At the LDA+U level, In2NbVO8 (space group I-4) (remark: doubtful: it includes the strain energy of another functional's geometry) shows a ΔH_mix relative to InVO₄ (I41/a) and InNbO₄ (I41/a) of -2.982 meV atom⁻¹.